Simulation summary

Task: estimate the HSE06 hybrid DFT result for P incorporated on the Si sublattice (P_Si) in alpha-quartz SiO2 (charge 0, spin 1/2, about C2 symmetry, nucleus: O with 1 P at 1.59 Å and 1 Si at 1.63 Å, 1.59 Å from the atom with the most spin, mean of 2 alike) (remark: this charge is never the stable one).
Answer: p-projected spin magnetization within the atom's PAW sphere 0.017 electrons

Q: What does HSE06 hybrid DFT give for a Ta interstitial (Ta_i) in monoclinic HfO2 in P2_1/c, #14 (charge +2, spin 1/2, about C1 symmetry, nucleus: O with 4 Hf at 2.13 to 2.25 Å, 3.37 Å from the atom with the most spin)?
A: The p-projected spin magnetization within the atom's PAW sphere is 0.010 electrons.